{"formula": "BY₄", "sg": "No. 63", "xc": "r2SCAN", "volume per atom [Å³ per atom]": 27.4}